DFT results

Q: What does transition-state theory on r2SCAN+rVV10 give for the reaction O-H* + O-Si(OH)3* → (O)2Si(OH)2* + H2O (condensation; following O-H* + SiCl4 → O-SiCl3* + HCl and then O-SiCl3* + H2O → O-SiCl2(OH)* + HCl and then O-SiCl2(OH)* + H2O → O-SiCl(OH)2* + HCl and then O-SiCl(OH)2* + H2O → O-Si(OH)3* + HCl; the grafted Si is bonded to one O of the surface) on amorphous SiO2 with 4.1 OH per nm² (1.45 nm² cell) (remark: not checked against measurements; one patch of a glass that a learned potential made)?
A: The lg(k/s⁻¹) for passage through the transition state at 100 °C is -2.5, the lg(k/s⁻¹) for passage through the transition state at 200 °C is 0.5, the lg(k/s⁻¹) for passage through the transition state at 300 °C is 2.4 and the lg(k/s⁻¹) for passage through the transition state at 400 °C is 3.8.